According to transition-state theory on optB88-vdW//r2SCAN+rVV10, the reaction MoCl5 → MoCl4* + Cl* on bare Ru(0001) slab (lateral cell area 1.01 nm², under 10 Pa of gas) (remark: r2SCAN+rVV10 missed its lab check on sticking probabilities) has an Arrhenius activation energy E_a with the adsorbed state as initial state, T = 250 °C of 0.14 eV, a base-10 logarithm of the unimolecular rate constant from the adsorbed state in s⁻¹ at 250 °C of 11.4, a decadic logarithm of the reverse reaction rate constant, k in s⁻¹, at 250 °C of 4.9 and a log10 of the reactive sticking coefficient at 250 °C of 0.0. According to transition-state theory on HSE06-D3(BJ)//r2SCAN+rVV10, the reaction O-H* + SiMe3(OMe) → O-SiMe3* + MeOH (SiMe3(OMe) = methoxytrimethylsilane) on methylated amorphous SiO2 (a model of SiOCH), with 2.8 Si-CH3 and 1.4 OH per nm² (1.45 nm² cell, gas at 10 Pa) (remark: r2SCAN+rVV10 missed its lab check on sticking probabilities; one patch of a glass that a learned potential made; the slab may have a lower form) has an Arrhenius activation energy E_a with the adsorbed state as initial state, T = 250 °C of 1.46 eV, a base-10 logarithm of the unimolecular rate constant from the adsorbed state in s⁻¹ at 250 °C of -2.4, a decadic logarithm of the reverse reaction rate constant, k in s⁻¹, at 250 °C of -2.9 and a log10 of the reactive sticking coefficient at 250 °C of -12.2. At the transition-state theory on r2SCAN+rVV10 level, the reaction HfCl4 → HfCl3* + Cl* at a full inhibitor layer of aniline (bound by aniline → C6H6N* + ½ H2; 4.5 per nm²) on bare TiN(100) slab (lateral cell area 1.78 nm², under 10 Pa of gas) (remark: not checked against measurements; from a constrained structure, not a true saddle; the inhibitors move aside, over an unknown barrier; with estimated vibrations) shows an Arrhenius activation energy E_a with the adsorbed state as initial state, T = 250 °C of 1.24 eV, a log10(ν / s⁻¹) of the reaction out of the adsorbed state at 250 °C of 11.6, a base-10 logarithm of the unimolecular rate constant from the adsorbed state in s⁻¹ at 250 °C of -0.3 and a log10 of the reactive sticking coefficient at 250 °C of -14.2. According to transition-state theory on optB88-vdW//r2SCAN+rVV10, the reaction NMe3 → C3H9N* (in which the surface's N-Si bond parts; NMe3 = trimethylamine) on amorphous Si3N4 with 4.3 NH2 and 4.3 NH per nm² (1.16 nm² cell, gas at 10 Pa) (remark: r2SCAN+rVV10 missed its lab check on sticking probabilities; its edge-sharing tetrahedra may be unusually reactive; one patch of a glass that a learned potential made; the slab has a lower form) has an Arrhenius activation energy E_a with the adsorbed state as initial state, T = 250 °C of 1.28 eV, a base-10 logarithm of the unimolecular rate constant from the adsorbed state in s⁻¹ at 250 °C of -1.2 and a log10 of the forward turnover frequency in s⁻¹ at 250 °C, neglecting the reverse reaction of -7.3. At the transition-state theory on ωB97M-V//r2SCAN+rVV10 level, the reaction O-H* + hexyne → O-(hexyne·H)* (hexyne = 3-hexyne) on hydroxylated (-111) surface of monoclinic ZrO2, with 4.5 bridging OH groups per nm² (lateral cell area 1.33 nm², under 10 Pa of gas) (remark: r2SCAN+rVV10 missed its lab check on sticking probabilities; a lower path may exist) shows an Arrhenius activation energy E_a with the adsorbed state as initial state, T = 250 °C of 1.26 eV, a base-10 logarithm of the unimolecular rate constant from the adsorbed state in s⁻¹ at 250 °C of -0.2, a decadic logarithm of the reverse reaction rate constant, k in s⁻¹, at 250 °C of 0.0 and a log10 of the forward turnover frequency in s⁻¹ at 250 °C, neglecting the reverse reaction of -5.5. According to transition-state theory on HSE06-D3(BJ)//r2SCAN+rVV10, the reaction [CH3S]* + MoCl5 → Cl* + [CH3S]MoCl4 at a full inhibitor layer of methanethiol (bound by MeSH + OH* → CH3S* + H2O; 4.5 per nm²), less one molecule per cell, on a-Al2O3 with a surface OH coverage of 7.2 per nm² (lateral cell area 1.11 nm², under 10 Pa of gas) (remark: not checked against measurements; an unconfirmed saddle; one patch of a glass that a learned potential made; the slab has a lower form; with estimated vibrations) has an Arrhenius activation energy E_a with the adsorbed state as initial state, T = 400 °C of 0.48 eV, a base-10 logarithm of the unimolecular rate constant from the adsorbed state in s⁻¹ at 400 °C of 9.6, a decadic logarithm of the reverse reaction rate constant, k in s⁻¹, at 400 °C of 9.5 and a log10 of the reactive sticking coefficient at 400 °C of 0.0. At the transition-state theory on optB88-vdW//r2SCAN+rVV10 level, the reaction pyrrole → C4H4N* + H* (by C-H scission) on bare W(110) (1.13 nm² cell, gas at 10 Pa) (remark: r2SCAN+rVV10 missed its lab check on sticking probabilities) shows an Arrhenius activation energy E_a with the adsorbed state as initial state, T = 250 °C of 0.80 eV, a base-10 logarithm of the unimolecular rate constant from the adsorbed state in s⁻¹ at 250 °C of 6.0, a decadic logarithm of the reverse reaction rate constant, k in s⁻¹, at 250 °C of 2.6 and a log10 of the reactive sticking coefficient at 250 °C of 0.0. At the transition-state theory on rev-vdW-DF2//r2SCAN+rVV10 level, the reaction InCp → In* + C5H5* (InCp = (cyclopentadienyl)indium) on bare Mo(110) slab (lateral cell area 1.12 nm², under 10 Pa of gas) (remark: this method missed its lab check on sticking probabilities; a higher saddle may lie on the way; the adsorbed molecule has a nearly broken bond) shows an Arrhenius activation energy E_a with the adsorbed state as initial state, T = 250 °C of 0.06 eV and a base-10 logarithm of the unimolecular rate constant from the adsorbed state in s⁻¹ at 250 °C of 12.2. At the transition-state theory on rev-vdW-DF2//r2SCAN+rVV10 level, the reaction Hf(NMe2)4 → C8H23HfN4* + H* (by C-H scission; Hf(NMe2)4 = tetrakis(dimethylamido)hafnium) at a full inhibitor layer of CF3COOH (bound by CF3COOH → C2O2F3* + ½ H2; 6.1 per nm²) on bare Cu(111) (1.48 nm² cell, gas at 10 Pa) (remark: not checked against measurements; a higher saddle may lie on the way; a surface atom is drawn up, over an unknown barrier; an unconfirmed saddle; the adsorbed precursor is ionized, so this holds only at about one per cell; the inhibitors move aside, over an unknown barrier; with estimated vibrations) shows an Arrhenius activation energy E_a with the adsorbed state as initial state, T = 250 °C of 3.29 eV and a base-10 logarithm of the unimolecular rate constant from the adsorbed state in s⁻¹ at 250 °C of -21.7. At the transition-state theory on HSE06-D3(BJ)//r2SCAN+rVV10 level, the reaction Hf(NMe2)4 → HfC8H24N4(H)* (in which the surface's O-H bond parts, with what it took from the surface in brackets; Hf(NMe2)4 = tetrakis(dimethylamido)hafnium) at a full inhibitor layer of acetylacetone (enol) (bound by Hacac + OH* → C5H7O2* + H2O; 3.3 per nm²), less one molecule per cell, on a-HfO2 with a surface OH coverage of 6.7 per nm² (lateral cell area 1.19 nm², under 10 Pa of gas) (remark: not checked against measurements; from a constrained structure, not a true saddle; one patch of a glass that a learned potential made; the top may be a constrained point on the way into the layer; with estimated vibrations) shows an Arrhenius activation energy E_a with the adsorbed state as initial state, T = 250 °C of 0.44 eV, a base-10 logarithm of the unimolecular rate constant from the adsorbed state in s⁻¹ at 250 °C of 4.5, a decadic logarithm of the reverse reaction rate constant, k in s⁻¹, at 250 °C of 11.4 and a log10 of the forward turnover frequency in s⁻¹ at 250 °C, neglecting the reverse reaction of -3.7.